When SiC (space group P3m1) is calculated with r²SCAN, the hole Frohlich coupling is 0.596, the hole polaron binding is 73 meV and the hole polaron mass is 1.2 m_e. We ran r²SCAN on PtIrSc$_2$ (space group P4/mmm, No. 123) and found that its field gradient Vzz (Ir) is -10.2 ×10²¹ V/m² and its field gradient's asymmetry (Ir) is 0.00. We ran r²SCAN on Al$_8$FeY$_2$ (space group P4/mmm, No. 123) and found that its Neel temperature is 571 K and its fastest magnon speed is 180 km/s. We ran r²SCAN on Mg3Mo2Al18 (space group Fd-3m) and found that its mean Bader charge (Al) is 0.26 e. We ran r²SCAN on Ir$_3$CaB$_2$ (space group P6/mmm, No. 191) and found that its field gradient Vzz (Ir) is 7.02 ×10²¹ V/m² and its field gradient's asymmetry (Ir) is 0.39. When Rb4NiSbCl12 (space group Cmmm) is calculated with r²SCAN+U+rVV10, the Curie temperature is 42 K, the mean field temperature is 90 K, the magnon bandwidth is 97 meV, the spin wave stiffness is 126 meV Å² and the exchange stiffness is 0.11 pJ/m. We ran r²SCAN+rVV10 shifted to the HSE06 gap on C9H3BCl4F2N2 (space group P-1) and found that its refractive index at 589 nm is 2.76. When PdPt2Cu (space group Imma) is calculated with r²SCAN, the field gradient's asymmetry (Pd) is 0.81. When TaIrPd2 (space group Amm2) is calculated with r²SCAN, the field gradient Vzz (Ir) is 15.9 ×10²¹ V/m², the field gradient's asymmetry (Ir) is 0.18, the quadrupole coupling size (Ir) is 314 MHz and the highest NQR line (Ir) is 158 MHz. We ran r²SCAN on La4PdAu (space group P4/mcc) and found that its field gradient Vzz (La) is 10.9 ×10²¹ V/m², its field gradient's asymmetry (La) is 0.93, its quadrupole coupling size (La) is 54.2 MHz and its highest NQR line (La) is 10.5 MHz. When FeVSb (space group P$\bar{3}$m1, No. 164) is calculated with r²SCAN (remark: metallic, and in good metals electrons carry most of the heat), the bulk over shear modulus is 2.12, the longitudinal sound speed is 4.57 km/s, the transverse sound speed is 2.46 km/s, the mean sound speed is 2.75 km/s, the Debye temperature is 323 K and the minimum lattice thermal conductivity is 0.83 W/(m K). When Au$_9$Pd$_2$Sr$_3$ (space group Immm, No. 71) is calculated with r²SCAN, the field gradient's asymmetry (Pd) is 0.16. We ran r²SCAN+U on Fe3(AsO4)2(O2)4 (space group P-1) and found that its electron mass (at 2° from b) is 1.7 m_e. When Hf$_2$MnLi$_2$Se$_6$ (space group C2/m, No. 12) is calculated with r²SCAN + spin-orbit coupling, the orbital moments (spins along [0.85 −0.08 1], Mn) is 0.014 μB and the orbital moments (spins along [0.31 1 0.13], Mn) is 0.012 μB. We ran r²SCAN on V$_2$CaO$_6$ (space group C2/c, No. 15) (at 300 K) and found that its lattice thermal conductivity within one 100 nm grain (a) is 2.1 W/(m K), its lattice thermal conductivity within one 100 nm grain (b) is 1.6 W/(m K) and its lattice thermal conductivity within one 100 nm grain (c) is 4.1 W/(m K). We ran r²SCAN on RhCaTeO$_6$ (space group P312, No. 149) and found that its rms displacement along one axis at 298 K (Ca) is 0.082 Å, its rms displacement along one axis at 298 K (Rh) is 0.061 Å, its rms displacement along one axis at 298 K (Te) is 0.061 Å and its rms displacement along one axis at 298 K (O) is 0.083 Å. When electrons in InPt$_2$Ti$_2$Sb (space group I$\bar{4}$2d, No. 122) is calculated with HSE06 + spin-orbit coupling, the Seebeck coefficient at 300 K (doping 1e+18 per cm³) is -641 μV/K, the Seebeck coefficient at 300 K (doping 1e+19 per cm³) is -443 μV/K, the Seebeck coefficient at 300 K (doping 1e+20 per cm³) is -247 μV/K and the Seebeck coefficient at 300 K (doping 1e+21 per cm³) is -78 μV/K. We ran r²SCAN on DyPt₂Si (space group Pnma, #62) and found that its field gradient Vzz (Pt) is -17.3 ×10²¹ V/m², its field gradient's asymmetry (Pt) is 0.42 and its field gradient's asymmetry (Si) is 0.32. When IrZnBaO$_5$ (space group C2/c, No. 15) is calculated with r²SCAN (remark: With all its spins parallel, the crystal lies 55 meV per spin above this order in r2SCAN, which is far more than in the model. So its spins don't follow the model, and none of these values can be relied on), the Neel temperature is 66 K, the mean field temperature is 99 K, the Curie Weiss temperature is -62 K, the magnon bandwidth is 23 meV, the fastest magnon speed is 11 km/s and the slowest magnon speed is 6.2 km/s. We ran r²SCAN+rVV10 on the 193Ir Mössbauer spectrum of La2Ir (space group P-3m1) and found that its quadrupole splitting (Ir) is -0.33 mm/s, its field gradient Vzz (Ir) is -2.16 ×10²¹ V/m² and its field gradient's asymmetry (Ir) is 0.00. We ran r²SCAN+rVV10 on C$_4$H$_4$Li$_2$O$_6$ (space group C222$_1$, No. 20) (at 300 K) and found that its median speed (heat carriers along the best direction) is 2.0 km/s. When PtPdNi$_3$ (space group C2/m, No. 12) is calculated with r²SCAN + spin-orbit coupling, the orbital moments (spins along [1 0 0.61], Pd) is 0.020 μB, the orbital moments (spins along [1 0 0.61], Pt) is 0.091 μB, the orbital moments (spins along [1 0 −0.92], Pd) is 0.016 μB and the orbital moments (spins along [1 0 −0.92], Pt) is 0.095 μB. We ran r²SCAN with HSE06 band edges on Li incorporated on the Mg sublattice (Li$_{Mg}$) in ZnMg$_4$O$_5$ (space group C2/m, No. 12) (site 4i at 0.2 0 0.8, in the growth that favours it most) (remark: further charges may be stable) and found that its formation energy with Fermi level at valence band top (charge +1) is 2.06 eV. We ran r²SCAN + spin-orbit coupling on Al$_2$Cu$_2$PdCoTi$_2$ (space group P$\bar{4}$m2, No. 115) and found that its orbital moments (spins along a, Ti) is 0.002 μB and its orbital moments (spins along c, Ti) is -0.002 μB. We ran B3LYP on spinel ZnFe2O4 (space group Fd-3m) and found that its lattice constant a is 8.513 Å. In experiments on it, a = 8.441 Å. When ZrSc$_2$La (space group R3m, No. 160) is calculated with r²SCAN, the quadrupole coupling size (Zr) is 45.0 MHz and the highest NQR line (Zr) is 13.5 MHz. We ran r²SCAN on Au$_3$MgBa$_2$As$_4$ (space group P$\bar{4}$m2, No. 115) and found that its quadrupole coupling size (Mg) is 0.194 MHz and its highest NQR line (Mg) is 0.058 MHz. When the 197Au Mössbauer spectrum of Sc3Ni2Au (space group P4/mmm) is calculated with r²SCAN, the quadrupole splitting (Au) is -0.76 mm/s, the field gradient Vzz (Au) is -7.18 ×10²¹ V/m² and the field gradient's asymmetry (Au) is 0.00. When HgCoC$_2$O$_6$ (space group R$\bar{3}$, No. 148) is calculated with r²SCAN+U, the field gradient Vzz (C) is 3.29 ×10²¹ V/m². When Pu2(CN2)N2 (space group P-3m1) is calculated with r²SCAN, the electrons per atom (filled shells, Pu 6d) is 1.5, the band centre from the valence band top (filled shells, Pu 6d) is -3.61 eV, the electrons per atom (filled shells, Pu 5f) is 4.9, the band centre from the valence band top (filled shells, Pu 5f) is -1.35 eV, the electrons per atom (filled shells, C 2p) is 1.9 and the band centre from the valence band top (filled shells, C 2p) is -6.33 eV. When the 197Au Mössbauer spectrum of Ti5Au2Al (space group I4/mmm) is calculated with r²SCAN, the quadrupole splitting (Au) is -2.08 mm/s, the field gradient Vzz (Au) is -19.6 ×10²¹ V/m² and the field gradient's asymmetry (Au) is 0.00. When the 197Au Mössbauer spectrum of Zn$_6$AuPt$_2$ (space group C2/m, No. 12) is calculated with r²SCAN, the quadrupole splitting (Au) is 1.57 mm/s, the field gradient Vzz (Au) is 14.6 ×10²¹ V/m² and the field gradient's asymmetry (Au) is 0.30.